Calculated properties

MnNiCuSb (F-43m) was studied in r2SCAN meta-GGA, where its formation enthalpy equals 0.0 eV atom⁻¹.

Within r2SCAN meta-GGA, TiFeAs (I4/mmm) is found to have a formation energy ΔEcp relative to the most competing phases of 10 meV per atom.